Computed values

According to HSE06, monoclinic HfSnC2 in #8 has a calculated VBM–CBM gap of 2.64 eV. According to HSE06@PBE, a sheet of 1T-SnSe2 in P-3m1 (2 layers) has an ionization energy of 6.43 eV. At the PBE level, the (001) tetragonal BaO2 surface in #139 (6.9 Å film) shows a calculated Eg (direct) of 2.434 eV. According to PBE, the (001) orthorhombic Hf3Co2Ge3 surface in #63 (6.6 Å film) has a work function φ of 4.47 eV.